DFT results

intermetallic MnCuAl (No. 129) by DFT-PBEsol -> mean density of states in a window of roughly ±0.2 eV centred on E$_{F}$ 0.628 states/eV per atom, shear modulus (VRH average) 88.97 GPa, modulus of elasticity (Hill average) 228.9 GPa, elastic constant C$_{11}$ 277.3 GPa, elastic constant C$_{12}$ 130.1 GPa, elastic constant C$_{13}$ 153.9 GPa
magnesium orthovanadate (Mg$_{3}$V$_{2}$O$_{8}$) (No. 64), [001] axis strained by +3.6%, remaining dimensions unchanged by DFT-PBEsol -> ε$_{s}$ 10 [experiment: unstrained Mg3V2O8 (Cmce): static permittivity 7.9 (ceramic, microwave frequency, sintered at 950 C)]
Li2ZrSe3 (C2/m) by DFT-PBEsol (remark: doubtful) -> mean electronic dielectric constant ε$_{∞}$ 9.528, zero-frequency electronic refractive index (directional average) 3.087
indium aluminum arsenide In$_{5}$Al$_{2}$As$_{7}$ (No. 160) by PET-OMat-S (machine-learned potential) -> lowest zone-center optical phonon frequency (negative if imaginary) 26.68 1/cm, average lattice thermal conductivity at room temperature 13.29 W/mK, κ$_{L}$ (⊥ c, 300 K) 14.82 W/mK, lattice thermal conductivity κ$_{L}$ along c at room temperature 10.23 W/mK, average lattice thermal conductivity of the isotopically pure crystal at room temperature 13.31 W/mK
ordered Cs$_{0.25}$K$_{0.25}$Rb$_{0.5}$MgP (No. 107), +2% equibiaxial strain in (100) by r2SCAN+D3(BJ)-ATM (remark: without LO-TO splitting) -> highest optical phonon frequency at Γ 341 1/cm
Al3NPAs (Imm2), +1% uniaxial strain along [010] by DFT-PBEsol (remark: without LO-TO splitting) -> highest optical phonon frequency at Γ 503 1/cm
intermetallic TaNiCu$_{4}$ (No. 216) by r2SCAN+rVV10 -> mean density of states in a window of roughly ±0.2 eV centred on E$_{F}$ 0.611 states/eV per atom
SnTiSe$_{2}$Te$_{2}$ (No. 10) by LDA (VWN) -> mean density of states in a window of roughly ±0.2 eV centred on E$_{F}$ 0.454 states/eV per atom